DFT results

Formula; Space group; Case; Functional; Remark; Result
NbO6RuSr2; I4/m, No. 87; -; DFT-PBEsol; -; "density of states within about 0.4 eV of the Fermi level 0.299 states/eV per atom; spin polarisation near the Fermi level -52.68 %; largest spin moment on one atom 0.747 μB"
face-centered cubic palladium; -; -; optB88-vdW; doubtful; density of states within about 0.4 eV of the Fermi level 1.569 states/eV per atom
Mo2S7SeTa2; P3m1, No. 156; P(S) (site 7 of 7), 1/21 substitution; DFT-r2SCAN; -; density of states within about 0.4 eV of the Fermi level 0.329 states/eV per atom
BiSbYb; Amm2, No. 38; Pb(Sb) (next to 4 Bi, 2 Sb and 6 Yb), 1/12 substitution; DFT-PBE; -; density of states within about 0.4 eV of the Fermi level 1.341 states/eV per atom
A15 SnTa3; -; Hf(Ta), doped with 16.7% hafnium; DFT-PBEsol; doubtful: the average over energy may be far from the value at the Fermi level itself, and can even change the other way; density of states within about 0.4 eV of the Fermi level 1.061 states/eV per atom
Ge4Hf2Si2Ta; C222, No. 21; -; rev-vdW-DF2; -; "density of states within about 0.4 eV of the Fermi level 0.297 states/eV per atom; energy of mixing from Ta3Ge4Si2 and Hf3Ge4Si2 in the C222 structure -10.02 meV/atom"
Ta2Si; Fm-3m; P substituting for Si, 1 in 8; DFT-PBE; -; density of states within about 0.4 eV of the Fermi level 0.688 states/eV per atom
NbS7SeTa3; P3m1, No. 156; neutral Va(S) (site 5 of 7), supercell of 36 atoms; PBE+D3(BJ); -; density of states within about 0.4 eV of the Fermi level 0.591 states/eV per atom
NiPdSi2; Pmm2, No. 25; C(Si) (next to 2 Ni, 4 Pd and 4 Si), doped with 25% carbon; DFT (LDA); -; density of states within about 0.4 eV of the Fermi level 0.328 states/eV per atom
nickel (Ni); I4/mmm, No. 139; neutral B(i), (001)-oriented, in-plane biaxial strain of +1.5%, supercell size 27 atoms; DFT-PBE; -; "density of states within about 0.4 eV of the Fermi level 1.486 states/eV per atom; spin polarisation near the Fermi level -63.40 %; net spin moment of the cell 14.94 μB; largest spin moment on one atom 0.660 μB"
N2TiZr; P4/mmm, No. 123; neutral O(i), supercell of 32 atoms; DFT-r2SCAN; -; density of states within about 0.4 eV of the Fermi level 0.397 states/eV per atom
CaCuPt4; Cmmm, No. 65; -; DFT-r2SCAN; -; "density of states within about 0.4 eV of the Fermi level 0.679 states/eV per atom; energy of mixing from CaCu5 and CaPt5 in the P6/mmm structure -50.89 meV/atom"